Computed values

moncheite (PtTe₂), Ta at the Pt position, 1 in 9
functional: TASK
density of states within about 0.4 eV of the Fermi energy: 0.378 states/eV per atom

MoAg₂Br₆, neutral Ag vacancy in a sheet, 36-atom cell
functional: HSE06
density of states within about 0.4 eV of the Fermi energy: 0.382 states/eV per atom
spin polarisation near the Fermi level: 44.80 %
total magnetization of the cell: 7 μB
max. atomic spin moment m_s: 1.831 μB

Ba₂As (space group Pnma), Ge at the As position, 1 in 8
functional: OFR2
density of states within about 0.4 eV of the Fermi energy: 0.750 states/eV per atom

Sc7BiTe2Se2 (space group P1), close pair
functional: HSE06
density of states within about 0.4 eV of the Fermi energy: 0.609 states/eV per atom

Mn₃TeO₈ (space group C2/m), neutral O vacancy (site 2 of 3), 36-atom cell
functional: r²SCAN
remark: not the ground state
density of states within about 0.4 eV of the Fermi energy: 0.152 states/eV per atom
spin polarisation near the Fermi level: 97.92 %
total magnetization of the cell: 33 μB
max. atomic spin moment m_s: 3.502 μB

Bi₂IrLiO₆ (space group R3), Sn at the Bi position (site 1 of 2), 1 in 8
functional: SG4
density of states within about 0.4 eV of the Fermi energy: 0.433 states/eV per atom

Pt₃Ir₃Ti₂ (space group Pmmm)
functional: r2SCAN+SOC
density of states within about 0.4 eV of the Fermi energy: 0.460 states/eV per atom

Cu₂₂Zn₂Zr₃Mg₉ (space group P31m), far pair
functional: HSE06
density of states within about 0.4 eV of the Fermi energy: 0.335 states/eV per atom

MoTaTe₄, Sb at the Te position (site 2 of 4) in a sheet, 1 in 24
functional: HSE06
density of states within about 0.4 eV of the Fermi energy: 0.275 states/eV per atom

ZnTi₄N₂ (space group Cmcm), neutral antisite Ti on the Zn sublattice, 42-atom cell
functional: AM05
density of states within about 0.4 eV of the Fermi energy: 0.532 states/eV per atom

SrPd3P (space group C2/m)
functional: PBEsol
density of states within about 0.4 eV of the Fermi energy: 0.407 states/eV per atom

CuPt₃Ca₂ (space group R3̄m), neutral antisite Pt on the Ca sublattice, 24-atom cell
functional: HSEsol
density of states within about 0.4 eV of the Fermi energy: 0.311 states/eV per atom

Al₁₆Co₁₅Ti (space group Fm3̄m)
functional: LDA
density of states within about 0.4 eV of the Fermi energy: 0.645 states/eV per atom
max. atomic spin moment m_s: 0.001 μB

ZnCo₃ (space group P6̄m2), neutral Co vacancy (next to 9 Co and 3 Zn), 36-atom cell
functional: PBEsol
density of states within about 0.4 eV of the Fermi energy: 0.971 states/eV per atom
spin polarisation near the Fermi level: -39.97 %
total magnetization of the cell: 37.01 μB
max. atomic spin moment m_s: 1.655 μB

Heusler AlCo₂Ti (space group Fm3̄m), Ta at the Co position, 1 in 16
functional: r²SCAN
remark: doubtful
density of states within about 0.4 eV of the Fermi energy: 0.349 states/eV per atom
spin polarisation near the Fermi level: 57.17 %
total magnetization of the cell: 10 μB
max. atomic spin moment m_s: 1.101 μB

Pt₃Nb₂ (space group C2/m), Au at the Pt position (next to 8 Nb and 4 Pt), 1 in 21
functional: HSE06
density of states within about 0.4 eV of the Fermi energy: 0.466 states/eV per atom

NbMoCoAl9 (space group P312)
functional: PBEsol
density of states within about 0.4 eV of the Fermi energy: 0.664 states/eV per atom

Bi₃S₄ (space group R3̄m)
functional: LDA
density of states within about 0.4 eV of the Fermi energy: 0.358 states/eV per atom

Mo₅Nb₇ (space group Cmmm), neutral interstitial N atom, 24-atom cell
functional: r2SCAN-L
density of states within about 0.4 eV of the Fermi energy: 0.687 states/eV per atom

GaMo₄GeC₂ (space group P6̄m2), Si at the Ge position, 1 in 4
functional: PBEsol
density of states within about 0.4 eV of the Fermi energy: 0.562 states/eV per atom

Sc2FeS4 (space group I41/amd)
functional: optB88-vdW
density of states within about 0.4 eV of the Fermi energy: 0.472 states/eV per atom
spin polarisation near the Fermi level: -93.38 %
max. atomic spin moment m_s: 3.180 μB

IrLa₂Ge₃ (space group P6/mmm), K at the La position (next to 12 Ge), 1 in 8
functional: r2SCAN+SOC
density of states within about 0.4 eV of the Fermi energy: 0.428 states/eV per atom

FeMnBaAs₂ (space group I4̄m2), Cu at the Mn position, 1 in 5
functional: r2SCAN+rVV10
density of states within about 0.4 eV of the Fermi energy: 0.572 states/eV per atom
spin polarisation near the Fermi level: -10.88 %
total magnetization of the cell: 32.41 μB
max. atomic spin moment m_s: 3.907 μB

InCuPd₂Sc₄ (space group R3̄m), neutral antisite Sc on the Cu sublattice, 32-atom cell
functional: r²SCAN
density of states within about 0.4 eV of the Fermi energy: 0.783 states/eV per atom

Al₃Ti₄ (space group Cmmm), Si at the Al position, 1 in 12
functional: TM
density of states within about 0.4 eV of the Fermi energy: 0.653 states/eV per atom

Al₅Mo (space group R3̄c), Zn at the Mo position, 25% Zn
functional: vdW-DF3-opt1
density of states within about 0.4 eV of the Fermi energy: 0.368 states/eV per atom

In₂Pd₉Sb (space group P4/mmm)
functional: PBEsol
density of states within about 0.4 eV of the Fermi energy: 0.604 states/eV per atom

Ga₉Zn₃Sr (space group P1̄)
functional: WC
density of states within about 0.4 eV of the Fermi energy: 0.336 states/eV per atom

GeSiCSn (space group Pm), neutral C vacancy (next to 1 Si), 32-atom cell
functional: PBEsol
density of states within about 0.4 eV of the Fermi energy: 0.207 states/eV per atom

ZnCo₂Y₆ (space group Immm), Hf at the Y position (13-fold site), 1 in 24
functional: PBEsol
density of states within about 0.4 eV of the Fermi energy: 0.983 states/eV per atom

Ba2Ga3Sn (space group Pmm2), neutral Ba vacancy (next to 10 Ga and 2 Sn), 24-atom cell
functional: PBEsol
density of states within about 0.4 eV of the Fermi energy: 0.491 states/eV per atom

AlGaInSb₃ (space group Amm2), Zn at the Al position, 1 in 4
functional: PBEsol+D3(BJ)
density of states within about 0.4 eV of the Fermi energy: 0.372 states/eV per atom